Calculated properties

## ScNb2B4C (space group R-3m)
DFT (PBEsol) results
density: 6.08 g/cm³
states at Fermi level: 0.37 per eV per atom

## TlYP2Se6 (space group P21)
r2SCAN+rVV10 results
density: 5.31 g/cm³
energy above competing phases: -41 meV/atom
cohesive energy: 3.76 eV/atom

## MgCdGeSe4 (space group I-4)
r2SCAN meta-GGA results
density: 4.66 g/cm³
energy above competing phases: 35 meV/atom
cohesive energy: 3.14 eV/atom

## MgTlIn2 (space group P4/mmm)
DFT (PBEsol) results
density: 7.72 g/cm³
states at Fermi level: 0.38 per eV per atom

## BaPdTlBi (space group Cmcm)
r2SCAN+rVV10 results
density: 9.06 g/cm³
cohesive energy: 3.54 eV/atom
states at Fermi level: 0.523 per eV per atom

## MgHfF6 (space group R-3)
r2SCAN+rVV10 results
density: 4.87 g/cm³
energy above competing phases: 12 meV/atom
cohesive energy: 5.74 eV/atom

## Li2GaBi (space group Fm-3m)
r2SCAN+rVV10 results
density: 6.16 g/cm³
energy above competing phases: 85 meV/atom
cohesive energy: 2.55 eV/atom
states at Fermi level: 0.00 per eV per atom

## BaCa2Si (space group I4/mcm)
r2SCAN meta-GGA results
density: 2.97 g/cm³
cohesive energy: 2.94 eV/atom
states at Fermi level: 0.305 per eV per atom

## TiReOsSb (space group P4/nmm)
r2SCAN+rVV10 results
density: 14.56 g/cm³
cohesive energy: 6.12 eV/atom
states at Fermi level: 0.045 per eV per atom

## Zn2SeCl2 (space group I-4m2)
r2SCAN+D4 results
density: 3.94 g/cm³
energy above competing phases: 26 meV/atom

## Tl6WO12 (space group R-3)
r2SCAN meta-GGA results
density: 10.28 g/cm³
energy above competing phases: -3 meV/atom
cohesive energy: 3.98 eV/atom

## Pt3CuBi8 (space group R-3)
r2SCAN+rVV10 results
density: 12.68 g/cm³
energy above competing phases: 55 meV/atom
cohesive energy: 3.72 eV/atom
states at Fermi level: 0.37 per eV per atom